Calculated properties

Within RPBE//r2SCAN+rVV10, an inhibitor layer of octylphosphonic acid (bound by OctPO3H2 → PC8H18O3* + ½ H2) on bare Mo(110) (1.54 nm² cell) (remark: r2SCAN+rVV10 missed its lab check on layers' densities and losses; its electronic state is in doubt) is found to have a reaction energy per added molecule from 5.9 to 6.5 per nm² of 14.54 eV.

Within HSE06 at r2SCAN's lattice, the (Ca(Al) + C(Al)) complex in alpha-Al2O3 (space group R-3c, #167) (charge -2, C1 symmetry) is found to have a d_min(C–O) at the defect of 1.300 angstrom.